[PBEsol on HSE06 geometries] diamond cubic Si (Fd-3m, cubic), oxygen-hydrogen pair (O_i–H_i), charge 0, spin 1/2, about Cs symmetry, nucleus: Si with 4 Si at 2.35 to 2.36 Å, 5.68 Å from the atom with the most spin, mean of 2 alike (remark: this charge is never the stable one; probably depends on the cell's size): atomic spin population (Voronoi partitioning) = 0.015 electrons
[r2SCAN+rVV10] lone gold atom on a free-standing one-layer 1H-MoSe2 membrane with one missing Se atom in the top face, deposited from above, final relaxed position, 80 atoms in the periodic sheet: HOMO energy relative to the vacuum level on the atom's side = -4.70 eV, lowest unoccupied molecular orbital (LUMO) energy with respect to the vacuum on the atom's side of the sheet = -4.40 eV
[PBEsol] LuNi4B (P6/mmm) (remark: not checked against measurements): λ = 0.228, electron–phonon transport coupling parameter λtr for current along a = 0.217, transport electron-phonon coupling strength λtr for current along c = 0.233, ωln (log-averaged phonon frequency) = 18.2 meV
[scalar-relativistic ωB97M-V] free pair of neutral chromium and tantalum atoms, most stable electronic state found within the spin-unrestricted approach (remark: unlike r2SCAN's): net unpaired electron count at an internuclear distance of 0.4 Å = 1
[RPBE on rescaled r2SCAN geometries] cubic Rh (Fm-3m, cubic), freestanding [100]-oriented nanowire, 1.21 nm in diameter,, 32-atom repeat unit (remark: functionals differ widely on its moments): density of states at the Fermi level = 1.51 states/(eV atom)
[r²SCAN] SiGe:B (F-43m, N_B = 8.7×10²⁰ cm⁻³, 3.7% of Si sites), ordered alloy, neutral dopants in a periodic supercell, undoped r2SCAN lattice parameters, without SOC (remark: not checked against measurements): depth of the Fermi level below the VBM (pristine host, same hole density, compensating jellium) = 0.328 eV
[BEEF-vdW on rescaled rev-vdW-DF2 geometries] NiAl(110) slab with one Pt atom substituted at the Ni site 4.2 Å below its Al/Ni-terminated surface (remark: the same calculation in rev-vdW-DF2 missed its lab check on pure metals): energy to replace one nickel atom with platinum, using solid platinum and ferromagnetic solid nickel as reservoirs = -0.40 eV
[B2GP-PLYP-D3(BJ)//ωB97X-D3(BJ)] gaseous Ta(NMe2)3⁻, doublet, anion of: tris(dimethylamido)tantalum (remark: spin-contaminated; an electronic state is unsure; the ion is at best metastable): change in electronic energy from doublet to quartet = 0.28 eV
[r²SCAN] hexagonal AlN (aluminum nitride) (P63mc, hexagonal), wurtzite, [0001] tension under constant 2 GPa hydrostatic tensile stress, other stress components relaxed, stress and strain relative to the hydrostatic state: minimum acoustic wave modulus ρv_min² (15% strain in tension) = 16.6 GPa
[LDA] polar orthorhombic (Pca21) HfO2 with Al on 6.25% of the cation sites and compensating vacancies on 1.56% of the O sites, (111) film at -1% biaxial strain, one quasi-random Hf30Al2O63 cell, single domain, axis 1 the long one and 3 along the polarization as counted from fluorite (remark: not checked against measurements): elastic stiffness C11 = 398 GPa, elastic stiffness C22 = 419 GPa, elastic stiffness C33 = 419 GPa, elastic stiffness C23 = 148 GPa, elastic stiffness C13 = 136 GPa, elastic stiffness C12 = 164 GPa
[HSE06 at r2SCAN's lattice] α-Al2O3 (R-3c), C on Al's site next to interstitial O, charge +1, C1 symmetry, local vibrational mode: the 2nd highest of 4, shared by the defect's C and O (remark: its lab check passed, but had no case like this): harmonic frequency ω = 1160 cm-1
[RPBE] cubic RuSi (ruthenium silicide) (Pm-3m, cubic), copper dopant on a silicon site (Cu_Si) (remark: not checked against measurements): defect formation energy relative to the lowest-energy Cu site at the Ru-rich limit where a native defect becomes spontaneous = 0.00 eV, defect formation energy relative to the lowest-energy Cu site at the Si-rich limit where a native defect becomes spontaneous = 1.01 eV, formation energy relative to the most stable Cu site, at the midpoint of the chemical potential range = 0.00 eV
[PBE0-D3(BJ)//ωB97X-D3(BJ)] dissociative (e,2e) reaction of gas-phase FeBr(CO) leading to neutral Fe(CO) and the Br⁺ ion (remark: not checked against measurements; a ground state's spin is unsure): thermochemical threshold Eth(0 K) = 16.04 eV
[r²SCAN] tetragonal W2N (tungsten nitride) (I41/amd, tetragonal), interstitial titanium atom (Ti_i) (remark: not checked against measurements; the host's order may not be its lowest; the ideal crystal is unstable in this method; a lower, disordered structure isn't counted; it pushes an atom of W off its site): solution energy of Ti relative to bulk Ti = 5.25 eV
[RPBE on r2SCAN geometries] cubic CoSi2 (cobalt silicide) (Fm-3m, cubic), manganese dopant on a silicon site (Mn_Si) (remark: not checked against measurements): solution energy of Mn relative to bulk Mn and bulk Si = 0.67 eV
[r2SCAN+rVV10] a-Si2N2O surface with 1.7 NH2 nm⁻², 3.4 OH nm⁻² and 3.4 NH nm⁻², Si2H6 adsorbed, cell footprint 1.18 nm² (remark: not checked against measurements; one patch of a glass that a learned potential made; the slab has a lower form): adsorption energy for molecular (undissociated) adsorption, negative if favorable = -0.47 eV